Simulation summary

1. NbSi2 (P6222), free-standing 2.2 nm thick (0001) film, 10 atomic layers, 300 K, current along [10-10]: PBEsol on rescaled r2SCAN geometries (remark: not checked against measurements) ballistic conductance per unit width for a Fermi level shift of -0.2 eV 10.2 G₀/nm, ballistic conductance per unit width for a Fermi level shift of -0.1 eV 10.6 G₀/nm, ballistic conductance per unit width for a Fermi level shift of +0.1 eV 9.60 G₀/nm, ballistic conductance per unit width for a Fermi level shift of +0.2 eV 9.33 G₀/nm
2. CuAl₂ (I4/mcm), free-standing 3.11 nm thick (110) film, 29 atomic layers, both faces Al-terminated and cut 1.35 Å above the next Al layer, with 4.9 F atoms/nm² adsorbed in an ordered layer on the top face, 300 K, current along [1-1-1]: PBEsol on rescaled r2SCAN geometries (remark: not checked against measurements) ballistic electrical conductance per unit transverse length 27.9 G₀/nm, Sharvin conductance per unit area 0.694 ×10¹⁵ S/m², ballistic conductance per area normalized to the bulk value 0.706, conductivity relative to bulk at the same constant relaxation time 0.561, ballistic conductance relative to the clean film along the same crystal direction 0.848
3. RhSi (Pnma), free-standing 1.91 nm thick (001) film, 24 atomic layers, both faces Si-terminated and cut 0.93 Å above the next Rh layer, 300 K, current along [010]: PBEsol on rescaled r2SCAN geometries (remark: not checked against measurements) ballistic conductance per unit width for a Fermi level shift of -0.2 eV 8.94 G₀/nm, ballistic conductance per unit width for a Fermi level shift of -0.1 eV 7.35 G₀/nm, ballistic conductance per unit width for a Fermi level shift of +0.1 eV 12.6 G₀/nm, ballistic conductance per unit width for a Fermi level shift of +0.2 eV 14.8 G₀/nm
4. PdSi (Pnma), free-standing 1.23 nm thick (001) film, 16 atomic layers, both faces Si-terminated and cut 0.73 Å above the next Pd layer, 300 K, current along [010]: PBEsol + non-self-consistent spin-orbit coupling on rescaled r2SCAN geometries (remark: not checked against measurements) ballistic conductance per unit width for a Fermi level shift of -0.2 eV 8.05 G₀/nm, ballistic conductance per unit width for a Fermi level shift of -0.1 eV 8.26 G₀/nm, ballistic conductance per unit width for a Fermi level shift of +0.1 eV 8.96 G₀/nm, ballistic conductance per unit width for a Fermi level shift of +0.2 eV 7.84 G₀/nm
5. Re (P63/mmc), free-standing 0.72 nm thick (10-10) film, 6 atomic layers, both faces Re-terminated and cut 0.80 Å above the next layer, 300 K, current along [0001]: PBEsol + non-self-consistent spin-orbit coupling on rescaled r2SCAN geometries (remark: not checked against measurements) ballistic electrical conductance per unit transverse length 8.57 G₀/nm, Sharvin conductance per unit area 0.929 ×10¹⁵ S/m², ballistic conductance per area normalized to the bulk value 0.934, conductivity relative to bulk at the same constant relaxation time 0.532
6. W (Im3̄m), free-standing 1.12 nm thick (110) film, 5 atomic layers, with 7 N atoms/nm² adsorbed in an ordered layer on the top face, 300 K, current along [1-1-1]: PBEsol on rescaled r2SCAN geometries (remark: not checked against measurements) ballistic conductance per unit width for a Fermi level shift of -0.2 eV 12.2 G₀/nm, ballistic conductance per unit width for a Fermi level shift of -0.1 eV 12.6 G₀/nm, ballistic conductance per unit width for a Fermi level shift of +0.1 eV 12.1 G₀/nm, ballistic conductance per unit width for a Fermi level shift of +0.2 eV 13.1 G₀/nm
7. Nb (Im-3m), free-standing 0.7 nm thick (110) film, 3 atomic layers, with 6.4 O atoms/nm² adsorbed in an ordered layer on the top face, 300 K, current along [1-1-1]: PBEsol on rescaled r2SCAN geometries (remark: not checked against measurements) ballistic electrical conductance per unit transverse length 8.96 G₀/nm, Sharvin conductance per unit area 0.996 ×10¹⁵ S/m², ballistic conductance per area normalized to the bulk value 0.519, conductivity relative to bulk at the same constant relaxation time 0.281, ballistic conductance relative to the clean film along the same crystal direction 0.653
8. NbAs (I41md), free-standing 1.13 nm thick (112) film, 10 atomic layers, unlike faces with the top one Nb-terminated, with 3.2 O atoms/nm² adsorbed in an ordered layer on the top face, 300 K, current along [11-1]: RPBE on rescaled r2SCAN geometries (remark: not checked against measurements; functionals differ widely on its moments) ballistic electrical conductance per unit transverse length 2.57 G₀/nm, Sharvin conductance per unit area 0.174 ×10¹⁵ S/m², ballistic conductance per area normalized to the bulk value 5.47, conductivity relative to bulk at the same constant relaxation time 3.04, ballistic conductance relative to the clean film along the same crystal direction 0.774
9. Al₃Ir (P6₃/mmc), free-standing 0.83 nm thick (10-10) film, 7 atomic layers, both faces Al-terminated, 300 K, current along [1-210]: PBEsol + non-self-consistent spin-orbit coupling on rescaled r2SCAN geometries (remark: not checked against measurements) ballistic conductance per unit width for a Fermi level shift of -0.2 eV 4.53 G₀/nm, ballistic conductance per unit width for a Fermi level shift of -0.1 eV 4.18 G₀/nm, ballistic conductance per unit width for a Fermi level shift of +0.1 eV 3.14 G₀/nm, ballistic conductance per unit width for a Fermi level shift of +0.2 eV 3.83 G₀/nm
10. Al₃Zr (I4/mmm), free-standing 1.22 nm thick (101) film, D023 structure, 25 atomic layers, both faces Al-terminated and cut 0.49 Å above the next Al layer, 300 K, current along [1-1-1]: PBEsol + non-self-consistent spin-orbit coupling on rescaled r2SCAN geometries (remark: not checked against measurements) ballistic conductance per unit width for a Fermi level shift of -0.2 eV 4.53 G₀/nm, ballistic conductance per unit width for a Fermi level shift of -0.1 eV 4.47 G₀/nm, ballistic conductance per unit width for a Fermi level shift of +0.1 eV 4.07 G₀/nm, ballistic conductance per unit width for a Fermi level shift of +0.2 eV 3.90 G₀/nm
11. PtSi (Pnma), free-standing 1.79 nm thick (001) film, 24 atomic layers, both faces Si-terminated and cut 0.66 Å above the next Pt layer, 300 K, current along [100]: r2SCAN (remark: not checked against measurements) ballistic conductance per unit width for a Fermi level shift of -0.2 eV 8.61 G₀/nm, ballistic conductance per unit width for a Fermi level shift of -0.1 eV 8.32 G₀/nm, ballistic conductance per unit width for a Fermi level shift of +0.1 eV 8.02 G₀/nm, ballistic conductance per unit width for a Fermi level shift of +0.2 eV 8.29 G₀/nm
12. Ta₂Si (I4/mcm), free-standing 0.72 nm thick (100) film, 7 atomic layers, both faces Si-terminated, 300 K, current along [001]: PBEsol on rescaled r2SCAN geometries (remark: not checked against measurements) ballistic conductance per unit width for a Fermi level shift of -0.2 eV 7.15 G₀/nm, ballistic conductance per unit width for a Fermi level shift of -0.1 eV 8.29 G₀/nm, ballistic conductance per unit width for a Fermi level shift of +0.1 eV 6.53 G₀/nm, ballistic conductance per unit width for a Fermi level shift of +0.2 eV 5.19 G₀/nm
13. TiSi₂ (Cmcm), free-standing 1.82 nm thick (110) film, 32 atomic layers, both faces Si-terminated and cut 0.40 Å above the next Si layer, 300 K, current along [001]: RPBE on rescaled r2SCAN geometries (remark: not checked against measurements) ballistic conductance per unit width for a Fermi level shift of -0.2 eV 5.60 G₀/nm, ballistic conductance per unit width for a Fermi level shift of -0.1 eV 5.70 G₀/nm, ballistic conductance per unit width for a Fermi level shift of +0.1 eV 6.82 G₀/nm, ballistic conductance per unit width for a Fermi level shift of +0.2 eV 7.13 G₀/nm
14. Rh (Fm-3m), free-standing 1.21 nm thick (110) film, 9 atomic layers, with 9.8 N atoms/nm² adsorbed in an ordered layer on the top face, 300 K, current along [1-10]: RPBE on rescaled r2SCAN geometries (remark: not checked against measurements; functionals differ widely on its moments) ballistic electrical conductance per unit transverse length 22.8 G₀/nm, Sharvin conductance per unit area 1.44 ×10¹⁵ S/m², ballistic conductance per area normalized to the bulk value 0.638, conductivity relative to bulk at the same constant relaxation time 0.391, ballistic conductance relative to the clean film along the same crystal direction 0.860
15. TaN (Fm3̄m), free-standing 2.92 nm thick (111) film, 23 atomic layers, both faces Ta-terminated, 300 K, current along [1-21]: PBEsol on rescaled r2SCAN geometries (remark: not checked against measurements) ballistic conductance per unit width for a Fermi level shift of -0.2 eV 35.3 G₀/nm, ballistic conductance per unit width for a Fermi level shift of -0.1 eV 34.4 G₀/nm, ballistic conductance per unit width for a Fermi level shift of +0.1 eV 34.9 G₀/nm, ballistic conductance per unit width for a Fermi level shift of +0.2 eV 37.7 G₀/nm
16. Cu (Fm-3m), free-standing 1.14 nm thick (110) film, 9 atomic layers, with 5.5 F atoms/nm² adsorbed in an ordered layer on the top face, 300 K, current along [001]: PBEsol on rescaled r2SCAN geometries (remark: not checked against measurements) ballistic electrical conductance per unit transverse length 11.7 G₀/nm, Sharvin conductance per unit area 0.799 ×10¹⁵ S/m², ballistic conductance per area normalized to the bulk value 0.715, conductivity relative to bulk at the same constant relaxation time 0.534, ballistic conductance relative to the clean film along the same crystal direction 0.824
17. Ti (P6₃/mmc), free-standing 1.39 nm thick (0001) film, 6 atomic layers, 300 K, current along [11-20]: r2SCAN (remark: not checked against measurements; magnetic here, unlike the bulk, perhaps spuriously; functionals differ widely on its moments) ballistic conductance per unit width for a Fermi level shift of -0.2 eV 8.01 G₀/nm, ballistic conductance per unit width for a Fermi level shift of -0.1 eV 8.92 G₀/nm, ballistic conductance per unit width for a Fermi level shift of +0.1 eV 11.8 G₀/nm, ballistic conductance per unit width for a Fermi level shift of +0.2 eV 16.0 G₀/nm
18. Ni₂Al₃ (P3̄m1), free-standing 0.4 nm thick (11-20) film, 2 atomic layers, 300 K, current along [1-100]: PBEsol on rescaled r2SCAN geometries (remark: not checked against measurements) ballistic electrical conductance per unit transverse length 6.08 G₀/nm, Sharvin conductance per unit area 1.18 ×10¹⁵ S/m², ballistic conductance per area normalized to the bulk value 1.95, conductivity relative to bulk at the same constant relaxation time 1.29
19. ScAl (Pm3̄m), free-standing 3.02 nm thick (111) film, 31 atomic layers, both faces Al-terminated, 300 K, current along [1-21]: PBEsol on rescaled r2SCAN geometries (remark: not checked against measurements) ballistic conductance per unit width for a Fermi level shift of -0.2 eV 10.5 G₀/nm, ballistic conductance per unit width for a Fermi level shift of -0.1 eV 9.76 G₀/nm, ballistic conductance per unit width for a Fermi level shift of +0.1 eV 10.7 G₀/nm, ballistic conductance per unit width for a Fermi level shift of +0.2 eV 11.1 G₀/nm
20. Ir (Fm3̄m), free-standing 5.01 nm thick (100) film, 26 atomic layers, 300 K, current along [011]: RPBE on rescaled r2SCAN geometries (remark: not checked against measurements) ballistic electrical conductance per unit transverse length 108 G₀/nm, Sharvin conductance per unit area 1.65 ×10¹⁵ S/m², ballistic conductance per area normalized to the bulk value 0.829, conductivity relative to bulk at the same constant relaxation time 0.715
21. TaC (Fm3̄m), free-standing 0.89 nm thick (100) film, 4 atomic layers, 300 K, current along [001]: PBEsol + non-self-consistent spin-orbit coupling on rescaled r2SCAN geometries (remark: not checked against measurements) ballistic conductance per unit width for a Fermi level shift of -0.2 eV 9.05 G₀/nm, ballistic conductance per unit width for a Fermi level shift of -0.1 eV 10.1 G₀/nm, ballistic conductance per unit width for a Fermi level shift of +0.1 eV 10.7 G₀/nm, ballistic conductance per unit width for a Fermi level shift of +0.2 eV 10.9 G₀/nm
22. Nb₃Al (Pm3̄n), free-standing 0.64 nm thick (110) film, 7 atomic layers, both faces Nb-terminated and cut 0.92 Å above the next Al layer, 300 K, current along [1-10]: PBEsol + non-self-consistent spin-orbit coupling on rescaled r2SCAN geometries (remark: not checked against measurements) ballistic electrical conductance per unit transverse length 3.88 G₀/nm, Sharvin conductance per unit area 0.471 ×10¹⁵ S/m², ballistic conductance per area normalized to the bulk value 0.504, conductivity relative to bulk at the same constant relaxation time 0.539
23. Au (Fm3̄m), free-standing 0.71 nm thick (111) film, 3 atomic layers, with 6.8 O atoms/nm² adsorbed in an ordered layer on the top face, 300 K, current along [1-21]: PBEsol + non-self-consistent spin-orbit coupling on rescaled r2SCAN geometries (remark: not checked against measurements; partly reconstructed from the ideal cut) ballistic electrical conductance per unit transverse length 5.01 G₀/nm, Sharvin conductance per unit area 0.549 ×10¹⁵ S/m², ballistic conductance per area normalized to the bulk value 0.621, conductivity relative to bulk at the same constant relaxation time 0.468, ballistic conductance relative to the clean film along the same crystal direction 0.596
24. Cu₃Al (Pmmn), free-standing 1.26 nm thick (100) film, with the a axis shorter than b, 6 atomic layers, 300 K, current along [001]: PBEsol on rescaled r2SCAN geometries (remark: not checked against measurements) ballistic electrical conductance per unit transverse length 14.5 G₀/nm, Sharvin conductance per unit area 0.895 ×10¹⁵ S/m², ballistic conductance per area normalized to the bulk value 0.935, conductivity relative to bulk at the same constant relaxation time 0.850
25. Pd₂Si (P6̄2m), free-standing 0.55 nm thick (0001) film, 3 atomic layers, both faces Pd/Si-terminated and cut 1.75 Å above the next Pd/Si layer, 300 K, current along [1-100]: PBEsol + non-self-consistent spin-orbit coupling on rescaled r2SCAN geometries (remark: not checked against measurements) ballistic electrical conductance per unit transverse length 5.22 G₀/nm, Sharvin conductance per unit area 0.746 ×10¹⁵ S/m², ballistic conductance per area normalized to the bulk value 2.18, conductivity relative to bulk at the same constant relaxation time 1.34
26. Al₃Hf (I4/mmm), free-standing 0.81 nm thick (101) film, D022 structure, 9 atomic layers, both faces Al-terminated and cut 0.90 Å above the next Al layer, 300 K, current along [010]: PBEsol + non-self-consistent spin-orbit coupling on rescaled r2SCAN geometries (remark: not checked against measurements; partly reconstructed from the ideal cut) ballistic electrical conductance per unit transverse length 3.58 G₀/nm, Sharvin conductance per unit area 0.344 ×10¹⁵ S/m², ballistic conductance per area normalized to the bulk value 0.670, conductivity relative to bulk at the same constant relaxation time 0.563
27. Ag (Fm-3m), free-standing 0.71 nm thick (111) film, 3 atomic layers, with 6.9 F atoms/nm² adsorbed in an ordered layer on the top face, 300 K, current along [10-1]: PBEsol on rescaled r2SCAN geometries (remark: not checked against measurements) ballistic conductance per unit width for a Fermi level shift of -0.2 eV 5.58 G₀/nm, ballistic conductance per unit width for a Fermi level shift of -0.1 eV 5.58 G₀/nm, ballistic conductance per unit width for a Fermi level shift of +0.1 eV 5.39 G₀/nm, ballistic conductance per unit width for a Fermi level shift of +0.2 eV 5.60 G₀/nm
28. TaP (I4₁md), free-standing 0.57 nm thick (001) film, 4 atomic layers, unlike faces with the top one Ta-terminated, with 9 Cl atoms/nm² adsorbed in an ordered layer on the top face, 300 K, current along the more conductive in-plane <100> axis: r2SCAN (remark: not checked against measurements) ballistic electrical conductance per unit transverse length 5.75 G₀/nm, Sharvin conductance per unit area 0.783 ×10¹⁵ S/m², ballistic conductance per area normalized to the bulk value 15.3, conductivity relative to bulk at the same constant relaxation time 11.5
29. MoSi₂ (I4/mmm), free-standing 1.19 nm thick (101) film, 12 atomic layers, both faces Si-terminated and cut 0.99 Å above the next Mo layer, with 7.4 O atoms/nm² adsorbed in an ordered layer on the top face, 300 K, current along [1-1-1]: PBEsol on rescaled r2SCAN geometries (remark: not checked against measurements) ballistic conductance per unit width for a Fermi level shift of -0.2 eV 7.13 G₀/nm, ballistic conductance per unit width for a Fermi level shift of -0.1 eV 6.37 G₀/nm, ballistic conductance per unit width for a Fermi level shift of +0.1 eV 4.30 G₀/nm, ballistic conductance per unit width for a Fermi level shift of +0.2 eV 3.78 G₀/nm
30. NbP (I41md), free-standing 0.67 nm thick (100) film, 4 atomic layers, with 2.6 F atoms/nm² adsorbed in an ordered layer on the top face, 300 K, current along [010]: r2SCAN (remark: not checked against measurements) ballistic electrical conductance per unit transverse length 2.91 G₀/nm, Sharvin conductance per unit area 0.336 ×10¹⁵ S/m², ballistic conductance per area normalized to the bulk value 5.57, conductivity relative to bulk at the same constant relaxation time 2.92, ballistic conductance relative to the clean film along the same crystal direction 0.711
31. RuAl (Pm3̄m), free-standing 1.12 nm thick (111) film, 13 atomic layers, both faces Al-terminated, with 6.5 O atoms/nm² adsorbed in an ordered layer on the top face, 300 K, current along [1-21]: RPBE on rescaled r2SCAN geometries (remark: not checked against measurements) ballistic electrical conductance per unit transverse length 7.83 G₀/nm, Sharvin conductance per unit area 0.535 ×10¹⁵ S/m², ballistic conductance per area normalized to the bulk value 0.402, conductivity relative to bulk at the same constant relaxation time 0.147, ballistic conductance relative to the clean film along the same crystal direction 0.778
32. Mo₃Si (Pm3̄n), free-standing 1.41 nm thick (100) film, 11 atomic layers, both faces Mo/Si-terminated, 300 K, current along the more conductive in-plane <100> axis: PBEsol + non-self-consistent spin-orbit coupling on rescaled r2SCAN geometries (remark: not checked against measurements) ballistic electrical conductance per unit transverse length 12.9 G₀/nm, Sharvin conductance per unit area 0.714 ×10¹⁵ S/m², ballistic conductance per area normalized to the bulk value 0.888, conductivity relative to bulk at the same constant relaxation time 0.538